Relaxed structures from a DFT study of Co on Si's site at the Lomer edge dislocation in Si (Fd-3m)

They can include metastable forms and reference structures, such as a clean host or a free molecule. Learned potentials proposed many of the starting structures, and made any amorphous part.

The defect in the dipole's cell (CoSi559, net moment 1 μB), relaxed in r2SCAN:
560
Lattice="19.118 -19.3038 -1.9265 19.1181 19.3038 1.9234 0 0 15.3992" pbc="T T T"
Si 19.19 -17.246 -0.002
Si 21.209 -15.864 -0.002
Si 17.38 -15.84 -0.002
Si 15.886 -11.677 -0.002
Si 19.621 -11.738 -0.002
Si 23.464 -11.732 -0.002
Si 12.113 -11.561 -0.006
Si 25.446 -10.37 -0.002
Si 14.038 -10.295 -0.004
Si 17.777 -10.316 -0.001
Si 21.546 -10.345 -0.002
Si 8.271 -6.467 0
Si 12.112 -6.47 -0.001
Si 15.824 -6.306 -0.001
Si 19.529 -6.192 0
Si 23.397 -6.168 -0.001
Si 27.353 -6.041 -0.001
Si 31.278 -6.042 0
Si 10.192 -5.234 0
Si 6.489 -5.017 0
Si 13.896 -5.021 -0.001
Si 17.578 -4.812 -0.002
Si 21.396 -4.807 -0.001
Si 25.292 -4.745 -0.002
Si 33.336 -4.74 -0.001
Si 29.319 -4.583 0.001
Si 9.004 -1.239 -0.001
Si 11.387 -1.239 -0.001
Si 5.407 -0.761 0
Si 14.985 -0.76 -0.003
Si 1.533 -0.704 -0.001
Si 18.868 -0.694 -0.01
Si 35.892 -0.662 -0.004
Si 22.744 -0.636 -0.04
Si 26.689 -0.593 0.005
Si 31.946 -0.541 -0.004
Si 24.11 2.083 1.838
Si 18.843 -18.589 1.923
Si 17.572 -14.483 1.923
Si 21.389 -14.494 1.923
Si 19.525 -13.105 1.923
Si 23.391 -13.134 1.923
Si 15.819 -12.99 1.924
Si 10.185 -9.016 1.922
Si 14.043 -9.01 1.922
Si 17.779 -8.98 1.925
Si 21.548 -8.954 1.923
Si 25.447 -8.935 1.924
Si 29.313 -8.93 1.923
Si 8.26 -7.742 1.925
Si 12.118 -7.749 1.922
Si 15.888 -7.621 1.923
Si 19.625 -7.559 1.925
Si 23.468 -7.569 1.923
Si 27.376 -7.487 1.924
Si 10.195 -3.987 1.924
Si 6.583 -3.715 1.924
Si 13.807 -3.718 1.924
Si 17.396 -3.451 1.92
Si 21.229 -3.415 1.909
Si 25.172 -3.342 1.921
Si 33.46 -3.339 1.922
Si 29.324 -3.124 1.929
Si 8.506 -2.472 1.924
Si 11.884 -2.473 1.924
Si 4.984 -2.094 1.925
Si 15.405 -2.094 1.922
Si 19.207 -2.04 1.916
Si 23.08 -1.997 1.907
Si 35.564 -2.016 1.922
Si 27.083 -1.918 1.934
Si 31.564 -1.894 1.923
Si 7.937 1.898 1.924
Si 12.453 1.897 1.923
Si 3.933 2.025 1.924
Si 16.458 2.024 1.922
Si 20.319 2.058 1.916
Si 34.511 2.102 1.921
Si 27.612 2.474 1.917
Si 30.989 2.48 1.918
Si 10.194 3.111 1.924
Si 6.04 3.345 1.924
Si 14.349 3.343 1.923
Si 18.299 3.44 1.92
Si 22.129 3.462 1.895
Si 25.69 3.718 1.915
Si 32.913 3.724 1.92
Si 29.299 3.991 1.92
Si 8.256 7.483 1.924
Si 12.132 7.482 1.924
Si 16.039 7.57 1.924
Si 19.876 7.571 1.928
Si 23.608 7.64 1.931
Si 27.363 7.74 1.918
Si 10.194 8.924 1.924
Si 14.058 8.933 1.925
Si 17.953 8.962 1.927
Si 21.717 8.996 1.926
Si 25.452 9.021 1.925
Si 29.299 9.006 1.918
Si 23.679 13.001 1.924
Si 16.11 13.139 1.925
Si 19.973 13.114 1.925
Si 18.109 14.502 1.924
Si 21.925 14.493 1.924
Si 19.193 -17.246 3.848
Si 21.21 -15.864 3.848
Si 17.383 -15.839 3.848
Si 15.888 -11.677 3.85
Si 19.623 -11.737 3.849
Si 23.465 -11.732 3.848
Si 12.119 -11.556 3.849
Si 25.447 -10.37 3.848
Si 14.043 -10.292 3.849
Si 21.547 -10.344 3.848
Si 8.274 -6.465 3.849
Si 12.111 -6.474 3.849
Si 15.826 -6.306 3.847
Si 19.536 -6.181 3.844
Si 23.397 -6.163 3.847
Si 27.352 -6.037 3.848
Si 10.195 -5.232 3.849
Si 6.49 -5.017 3.849
Si 13.895 -5.022 3.848
Si 17.579 -4.809 3.846
Si 21.404 -4.789 3.841
Si 25.29 -4.74 3.848
Si 33.335 -4.737 3.847
Si 9.004 -1.239 3.849
Si 11.386 -1.24 3.849
Si 5.408 -0.761 3.849
Si 14.981 -0.762 3.848
Si 1.535 -0.705 3.849
Si 18.855 -0.704 3.846
Si 22.728 -0.659 3.84
Si 35.898 -0.663 3.847
Si 26.667 -0.549 3.842
Si 31.955 -0.541 3.847
Si 7.544 0.548 3.849
Si 12.845 0.547 3.849
Si 3.6 0.672 3.849
Si 16.789 0.671 3.847
Si 20.663 0.718 3.844
Si 24.536 0.769 3.818
Si 34.09 0.77 3.847
Si 28.116 1.246 3.845
Si 30.497 1.248 3.846
Si 10.194 4.572 3.849
Si 6.166 4.742 3.849
Si 14.222 4.74 3.849
Si 18.116 4.807 3.847
Si 21.936 4.808 3.837
Si 25.599 5.019 3.844
Si 33.009 5.026 3.846
Si 29.304 5.237 3.846
Si 8.23 6.035 3.849
Si 12.158 6.034 3.849
Si 16.114 6.167 3.849
Si 19.982 6.193 3.845
Si 23.677 6.313 3.846
Si 27.382 6.469 3.845
Si 31.224 6.473 3.846
Si 23.61 11.688 3.849
Si 18.288 15.874 3.848
Si 22.115 15.85 3.848
Si 20.305 17.256 3.848
Si 17.779 -10.315 3.851
Si 31.278 -6.041 3.85
Si 29.318 -4.58 3.852
Si 21.72 10.328 3.851
Si 25.455 10.301 3.851
Si 14.059 10.367 3.85
Si 17.954 10.35 3.852
Si 16.036 11.736 3.851
Si 19.875 11.748 3.85
Si 12.133 11.816 3.851
Si 18.843 -18.59 5.773
Si 17.572 -14.484 5.774
Si 21.389 -14.494 5.773
Si 19.525 -13.105 5.773
Si 23.391 -13.135 5.773
Si 15.818 -12.991 5.774
Si 10.186 -9.015 5.776
Si 14.045 -9.008 5.775
Si 17.783 -8.973 5.773
Si 21.548 -8.951 5.773
Si 25.447 -8.934 5.773
Si 29.313 -8.929 5.773
Si 8.261 -7.741 5.773
Si 12.119 -7.748 5.776
Si 15.89 -7.618 5.775
Si 23.467 -7.566 5.773
Si 19.631 -7.547 5.773
Si 27.375 -7.485 5.773
Si 10.194 -3.987 5.774
Si 6.583 -3.716 5.774
Si 13.805 -3.719 5.773
Si 17.392 -3.454 5.773
Si 21.222 -3.424 5.773
Si 25.166 -3.341 5.772
Si 33.46 -3.339 5.772
Si 29.314 -3.112 5.772
Si 8.506 -2.472 5.773
Si 11.884 -2.474 5.774
Si 4.984 -2.094 5.774
Si 15.403 -2.095 5.773
Si 19.202 -2.046 5.773
Si 23.068 -2.01 5.773
Si 35.565 -2.016 5.772
Si 27.059 -1.893 5.772
Si 31.564 -1.893 5.772
Si 7.937 1.898 5.774
Si 12.452 1.897 5.774
Si 3.934 2.025 5.774
Si 16.455 2.023 5.774
Si 20.314 2.057 5.773
Si 24.109 2.098 5.773
Si 34.514 2.103 5.772
Si 27.618 2.477 5.772
Si 30.996 2.48 5.772
Si 10.194 3.111 5.774
Si 6.041 3.345 5.774
Si 14.347 3.343 5.774
Si 18.296 3.439 5.774
Si 22.124 3.462 5.773
Si 25.698 3.724 5.772
Si 32.917 3.725 5.772
Si 29.305 3.993 5.772
Si 8.256 7.483 5.774
Si 12.132 7.481 5.774
Si 16.04 7.568 5.774
Si 19.884 7.558 5.773
Si 23.61 7.624 5.773
Si 27.372 7.743 5.773
Si 10.194 8.924 5.774
Si 14.06 8.931 5.774
Si 17.958 8.955 5.774
Si 21.721 8.987 5.773
Si 25.453 9.012 5.773
Si 29.304 9.01 5.773
Si 23.679 13.002 5.773
Si 16.109 13.141 5.774
Si 19.973 13.116 5.773
Si 18.108 14.503 5.773
Si 21.925 14.494 5.773
Si 19.191 -17.246 7.699
Si 21.209 -15.865 7.698
Si 17.381 -15.84 7.698
Si 15.886 -11.676 7.698
Si 19.621 -11.738 7.698
Si 23.464 -11.732 7.697
Si 12.113 -11.56 7.703
Si 25.446 -10.37 7.697
Si 14.039 -10.294 7.701
Si 17.778 -10.314 7.696
Si 21.546 -10.344 7.697
Si 8.272 -6.466 7.698
Si 12.113 -6.469 7.699
Si 15.827 -6.303 7.7
Si 19.537 -6.18 7.702
Si 23.397 -6.163 7.698
Si 27.352 -6.037 7.697
Si 31.278 -6.041 7.695
Si 10.193 -5.233 7.699
Si 6.489 -5.017 7.699
Si 13.897 -5.019 7.699
Si 17.581 -4.807 7.7
Si 21.405 -4.788 7.704
Si 25.29 -4.739 7.697
Si 33.335 -4.738 7.697
Si 29.318 -4.58 7.693
Si 9.004 -1.24 7.699
Si 11.386 -1.24 7.699
Si 5.408 -0.761 7.699
Si 14.981 -0.762 7.699
Si 1.535 -0.705 7.7
Si 18.855 -0.704 7.701
Si 22.728 -0.659 7.706
Si 35.898 -0.663 7.697
Si 26.667 -0.549 7.704
Si 31.956 -0.542 7.697
Si 7.544 0.548 7.699
Si 12.845 0.547 7.699
Si 3.6 0.671 7.699
Si 16.789 0.671 7.7
Si 20.663 0.718 7.703
Si 24.536 0.769 7.728
Si 34.09 0.77 7.697
Si 28.116 1.246 7.699
Si 30.498 1.248 7.699
Si 10.194 4.572 7.699
Si 6.166 4.742 7.699
Si 14.222 4.74 7.7
Si 18.116 4.807 7.701
Si 21.936 4.808 7.709
Si 25.599 5.019 7.701
Si 33.008 5.025 7.698
Si 29.304 5.237 7.699
Si 8.23 6.035 7.699
Si 12.158 6.034 7.699
Si 16.114 6.167 7.7
Si 19.982 6.193 7.702
Si 23.677 6.313 7.7
Si 27.382 6.469 7.7
Si 31.224 6.473 7.698
Si 21.72 10.328 7.695
Si 25.455 10.302 7.694
Si 14.06 10.366 7.699
Si 17.954 10.351 7.696
Si 16.036 11.737 7.697
Si 19.875 11.748 7.697
Si 23.611 11.688 7.696
Si 12.134 11.814 7.699
Si 22.115 15.85 7.698
Si 18.288 15.873 7.698
Si 20.305 17.256 7.698
Si 18.839 -18.59 9.623
Si 17.567 -14.484 9.623
Si 21.386 -14.494 9.623
Si 19.522 -13.106 9.623
Si 23.39 -13.135 9.622
Si 15.815 -12.989 9.623
Si 10.187 -9.009 9.623
Si 14.044 -9.007 9.623
Si 17.779 -8.979 9.622
Si 21.548 -8.954 9.622
Si 25.448 -8.935 9.621
Si 29.313 -8.93 9.621
Si 8.259 -7.74 9.624
Si 12.12 -7.745 9.623
Si 15.889 -7.619 9.623
Si 19.626 -7.558 9.621
Si 23.468 -7.569 9.622
Si 27.376 -7.487 9.621
Si 10.195 -3.987 9.624
Si 6.583 -3.716 9.624
Si 13.807 -3.717 9.624
Si 17.397 -3.45 9.627
Si 21.23 -3.414 9.637
Si 25.172 -3.342 9.624
Si 33.461 -3.34 9.622
Si 29.324 -3.124 9.616
Si 8.506 -2.473 9.624
Si 11.884 -2.473 9.625
Si 4.984 -2.094 9.624
Si 15.406 -2.094 9.625
Si 19.207 -2.04 9.631
Si 23.08 -1.996 9.64
Si 35.564 -2.017 9.622
Si 27.082 -1.917 9.612
Si 31.565 -1.894 9.622
Si 7.937 1.898 9.624
Si 12.453 1.897 9.625
Si 3.933 2.024 9.624
Si 16.458 2.024 9.626
Si 20.319 2.058 9.631
Si 34.511 2.102 9.622
Si 27.613 2.473 9.627
Si 30.99 2.479 9.626
Si 10.194 3.111 9.624
Si 6.04 3.344 9.624
Si 14.349 3.343 9.625
Si 18.299 3.44 9.628
Si 25.691 3.718 9.629
Si 32.913 3.723 9.624
Si 29.299 3.991 9.625
Si 8.256 7.483 9.624
Si 12.132 7.481 9.624
Si 16.039 7.57 9.624
Si 19.876 7.571 9.619
Si 23.608 7.64 9.614
Si 27.363 7.741 9.627
Si 10.194 8.924 9.624
Si 14.059 8.932 9.624
Si 17.953 8.962 9.62
Si 21.717 8.996 9.62
Si 25.452 9.021 9.621
Si 29.299 9.007 9.627
Si 23.679 13.001 9.621
Si 16.11 13.139 9.623
Si 19.973 13.115 9.622
Si 18.109 14.502 9.623
Si 21.925 14.494 9.622
Si 24.111 2.084 9.707
Si 22.13 3.462 9.651
Si 19.18 -17.245 11.548
Si 21.203 -15.865 11.547
Si 17.365 -15.84 11.547
Si 15.887 -11.676 11.548
Si 19.622 -11.738 11.547
Si 23.465 -11.732 11.547
Si 12.116 -11.555 11.548
Si 25.446 -10.37 11.547
Si 14.042 -10.292 11.548
Si 17.778 -10.315 11.547
Si 21.547 -10.345 11.547
Si 8.271 -6.466 11.549
Si 12.111 -6.47 11.548
Si 15.824 -6.306 11.548
Si 19.529 -6.192 11.545
Si 23.397 -6.168 11.546
Si 27.353 -6.04 11.546
Si 31.278 -6.042 11.546
Si 10.192 -5.233 11.549
Si 6.489 -5.017 11.549
Si 13.896 -5.02 11.549
Si 17.578 -4.812 11.548
Si 21.396 -4.807 11.546
Si 25.292 -4.745 11.547
Si 33.336 -4.739 11.547
Si 29.319 -4.583 11.544
Si 9.004 -1.239 11.549
Si 11.387 -1.24 11.55
Si 5.407 -0.761 11.55
Si 1.533 -0.705 11.55
Si 35.893 -0.663 11.547
Si 26.69 -0.593 11.541
Si 31.946 -0.542 11.549
Si 7.543 0.548 11.549
Si 12.848 0.547 11.549
Si 3.598 0.671 11.549
Si 34.082 0.768 11.546
Si 28.102 1.231 11.549
Si 10.194 4.573 11.549
Si 6.165 4.742 11.549
Si 14.223 4.741 11.55
Si 25.57 5.021 11.55
Si 33.003 5.027 11.547
Si 8.23 6.035 11.549
Si 12.158 6.034 11.549
Si 16.113 6.168 11.55
Si 19.969 6.213 11.546
Si 23.661 6.332 11.539
Si 21.72 10.329 11.546
Si 25.453 10.303 11.547
Si 14.059 10.368 11.548
Si 17.954 10.352 11.547
Si 16.036 11.737 11.548
Si 19.875 11.748 11.547
Si 23.609 11.69 11.546
Si 12.133 11.817 11.547
Si 22.115 15.849 11.548
Si 18.288 15.873 11.548
Si 20.305 17.255 11.548
Si 14.985 -0.759 11.55
Si 18.868 -0.693 11.557
Si 22.745 -0.634 11.588
Si 16.797 0.672 11.551
Si 20.681 0.729 11.564
Si 30.483 1.247 11.551
Si 18.117 4.813 11.552
Si 21.915 4.837 11.561
Si 29.286 5.232 11.553
Si 27.367 6.466 11.559
Si 31.212 6.466 11.552
Si 24.614 0.741 11.678
Si 18.839 -18.59 13.473
Si 17.567 -14.484 13.472
Si 21.387 -14.494 13.472
Si 19.522 -13.106 13.472
Si 23.39 -13.135 13.472
Si 15.814 -12.99 13.472
Si 10.187 -9.01 13.474
Si 14.045 -9.007 13.473
Si 17.78 -8.979 13.473
Si 21.548 -8.954 13.472
Si 25.448 -8.935 13.472
Si 29.313 -8.93 13.472
Si 8.259 -7.74 13.474
Si 12.121 -7.745 13.474
Si 15.89 -7.62 13.473
Si 19.626 -7.558 13.472
Si 23.468 -7.57 13.472
Si 27.377 -7.487 13.472
Si 10.193 -3.988 13.474
Si 6.582 -3.716 13.474
Si 13.805 -3.719 13.474
Si 17.392 -3.455 13.473
Si 21.214 -3.443 13.472
Si 25.174 -3.35 13.472
Si 33.461 -3.342 13.472
Si 29.324 -3.13 13.472
Si 8.505 -2.472 13.474
Si 11.883 -2.474 13.474
Si 4.984 -2.094 13.474
Si 15.404 -2.096 13.473
Si 19.204 -2.051 13.473
Si 23.058 -2.04 13.473
Si 35.564 -2.018 13.472
Si 27.089 -1.925 13.472
Si 31.564 -1.898 13.472
Si 7.937 1.898 13.474
Si 12.462 1.899 13.474
Si 3.929 2.025 13.474
Si 16.487 2.031 13.474
Si 20.416 2.106 13.473
Co 24.111 2.054 13.473
Si 34.487 2.105 13.471
Si 27.51 2.438 13.471
Si 30.945 2.495 13.472
Si 10.198 3.112 13.474
Si 6.039 3.345 13.473
Si 14.364 3.344 13.474
Si 18.34 3.444 13.474
Si 22.28 3.498 13.472
Si 25.537 3.681 13.471
Si 32.883 3.728 13.471
Si 29.213 3.976 13.472
Si 8.256 7.483 13.473
Si 12.131 7.482 13.473
Si 16.038 7.572 13.474
Si 19.874 7.575 13.473
Si 23.607 7.635 13.472
Si 27.368 7.753 13.472
Si 10.194 8.925 13.473
Si 14.058 8.934 13.473
Si 17.951 8.965 13.473
Si 21.718 8.996 13.472
Si 25.449 9.021 13.472
Si 29.304 9.014 13.472
Si 23.678 13.001 13.472
Si 16.11 13.139 13.474
Si 19.973 13.115 13.473
Si 18.109 14.502 13.473
Si 21.925 14.493 13.473
Si 24.613 0.739 15.268
Si 7.543 0.548 15.398
Si 12.848 0.547 15.398
Si 3.598 0.671 15.399
Si 16.797 0.672 15.395
Si 20.681 0.729 15.382
Si 34.081 0.768 15.397
Si 28.102 1.231 15.394
Si 30.482 1.247 15.393
Si 10.194 4.573 15.398
Si 6.165 4.742 15.398
Si 14.223 4.741 15.398
Si 18.117 4.813 15.395
Si 21.915 4.837 15.384
Si 25.569 5.02 15.393
Si 33.003 5.027 15.395
Si 29.286 5.232 15.39
Si 8.23 6.035 15.398
Si 12.158 6.034 15.398
Si 16.113 6.169 15.398
Si 19.969 6.213 15.4
Si 23.661 6.332 15.405
Si 27.366 6.465 15.386
Si 31.212 6.466 15.39
Si 21.72 10.329 15.398
Si 25.453 10.303 15.398
Si 14.059 10.368 15.399
Si 17.954 10.352 15.4
Si 16.036 11.737 15.399
Si 19.875 11.748 15.399
Si 23.609 11.69 15.398
Si 12.133 11.817 15.399
Si 22.114 15.849 15.398
Si 18.288 15.872 15.398
Si 20.304 17.255 15.398
